Calculated properties

| Formula | Space group | Theory | Volume per atom [Å3/atom] |
|---|---|---|---|
| K3TeF | Pm-3m | r²SCAN+rVV10 | 28 |